Within r²SCAN+U, a random substitutional alloy of LaTi₀.₃₇₅Ga₀.₆₂₅O₃ (space group Pnma) is found to have a mixing energy of 6.2 meV/atom, an interaction parameter of 0.133 eV per shared site, a density of 6.79 g/cm³ and a volume above Vegard's law of 0.3 %. A random substitutional alloy of Sn₀.₂₅₉Hf₀.₇₄₁Se₂ (space group P3̄m1) was studied in r²SCAN+rVV10, where its mixing energy equals 32.8 meV/atom, its interaction parameter equals 0.513 eV per shared site, its density equals 6.90 g/cm³ and its volume above Vegard's law equals 1.0 %. Within r²SCAN, a random substitutional alloy of Mg₂Ge₀.₉₄₃C₀.₀₅₇ (space group Fm3̄m) is found to have a mixing energy of 22.4 meV/atom, an interaction parameter of 1.245 eV per shared site, a density of 3.09 g/cm³ and a volume above Vegard's law of 0.5 %. Within r²SCAN, a random substitutional alloy of Cr₂Ga₀.₂₅Al₀.₇₅C (space group P6₃/mmc) is found to have a mixing energy of 2.9 meV/atom, an interaction parameter of 0.061 eV per shared site, a net spin moment of 0.00 μB/atom, a density of 5.66 g/cm³ and a volume above Vegard's law of -1.2 %. Within r²SCAN+rVV10, a random substitutional alloy of CdTeSe (Se content 11.4%) (space group F4̄3m) is found to have a mixing energy of 4.0 meV/atom, an interaction parameter of 0.078 eV per shared site, a density of 5.75 g/cm³ and a volume above Vegard's law of -0.2 %. Within r²SCAN, a random substitutional alloy of Zr₀.₂₅Hf₀.₇₅Ge₂ (space group Cmcm) is found to have a mixing energy of -0.1 meV/atom, an interaction parameter of -0.002 eV per shared site, a density of 9.33 g/cm³ and a volume above Vegard's law of 0.0 %. A random substitutional alloy of GaInSb (Ga content 62.2%) (space group F4̄3m) was studied in r²SCAN+rVV10, where its mixing energy equals 13.3 meV/atom, its interaction parameter equals 0.114 eV per shared site, its density equals 5.64 g/cm³ and its volume above Vegard's law equals 0.0 %. Within r²SCAN+rVV10, a random substitutional alloy of MgZnSe (Mg content 37.5%) (space group P6₃mc) is found to have a mixing energy of 13.2 meV/atom, an interaction parameter of 0.113 eV per shared site, a density of 4.50 g/cm³ and a volume above Vegard's law of 0.0 %. A random substitutional alloy of (Ti₀.₂₅In₀.₇₅)₂O₃ (space group C2/c) was studied in r²SCAN+U, where its mixing energy equals 21.2 meV/atom, its interaction parameter equals 0.282 eV per shared site, its density equals 6.57 g/cm³ and its volume above Vegard's law equals 0.6 %. A random alloy of Ni0.2Mg0.8Au2F8 (space group P21/c) was studied in r²SCAN+U, where its mixing energy equals 0.0 meV/atom, its interaction parameter equals 0.002 eV per shared site, its net spin moment equals 0.00 μB/atom, its density equals 6.26 g/cm³ and its volume above Vegard's law equals 0.0 %. A random substitutional alloy of Gd₀.₆₂₅Y₀.₃₇₅AlO₃ (space group Pnma) was studied in r²SCAN, where its mixing energy equals 1.6 meV/atom, its interaction parameter equals 0.034 eV per shared site, its density equals 6.66 g/cm³ and its volume above Vegard's law equals 0.0 %. A random substitutional alloy of Hf(S₀.₇₄₀₅Te₀.₂₅₉₅)₂ (space group P3̄m1) was studied in r²SCAN+rVV10, where its mixing energy equals 19.9 meV/atom, its interaction parameter equals 0.156 eV per shared site, its density equals 6.38 g/cm³ and its volume above Vegard's law equals 4.0 %.